Simulation summary

r2SCAN+rVV10 predicts that the etch step *AlCl + *OH + HF(g) + HF(g) → *AlCl-F + HF(g) + H2O(g) (HF turning OH into H2O, with a second HF as the proton's relay) on surface-chlorinated α-Al2O3(0001) with terminal Cl and bridging OH coverages of 5.1 and 5.1 nm⁻², respectively (periodic slab with a lateral area of 1.37 nm²) has a Al-F distance at the transition state (a bond that the reaction forms) of 1.85 Å, a F-H distance at the transition state (a bond that the reaction forms) of 1.11 Å, a O-H distance at the transition state (a bond that the reaction forms) of 1.13 Å, a F-H distance at the transition state (a bond that the reaction breaks, shorter of two) of 1.18 Å, a F-H distance at the transition state (a bond that the reaction breaks, longer of two) of 1.23 Å and a O-Al distance at the transition state (a bond that the reaction breaks, shortest of 3) of 1.93 Å.